DFT results

PET-OMAD-S (machine-learned potential) gives Mg4SSe3 (No. 221) (-1.6% uniaxial deformation along [110]) a lattice thermal conductivity (κxx + κyy + κzz)/3 at 300 K of 7.785 W/m-K and an isotopically pure lattice thermal conductivity κ_pure at 300 K, averaged over x, y and z of 7.938 W/m-K. PBEsol gives zinc-blende gallium(III) antimonide (3 GPa) a lattice thermal conductivity (κxx + κyy + κzz)/3 at 300 K of 31.62 W/m-K and an isotopically pure lattice thermal conductivity κ_pure at 300 K, averaged over x, y and z of 32.65 W/m-K. Measurements on GaSb (cubic, F-43m) at ambient pressure find a thermal conductivity of 0.33 W/(cm K) (300 K).